Calculated properties

Within r²SCAN ΔSCF, a Ga atom (with a share of the trapped electrons; neighbours O at 1.83, 1.83 and 1.91 Å; nearest metal Zn at 2.57 Å; 1.46 Å from the defect) at an O vacancy (charge 0; the missing O was bonded to 2 In, 1 Ga and 1 Zn; nearest metals Ga at 1.5 Å, Zn at 1.8 Å, In at 2.0 Å, In at 2.5 Å and Zn at 3.3 Å) in amorphous InGaZnO4 (cooled at 3 K/ps) (remark: not checked against measurements; a learned potential made the glass) is found to have a core-level Ga 2p binding-energy shift (relative to its element's mean in the defect-free film) of -0.34 eV.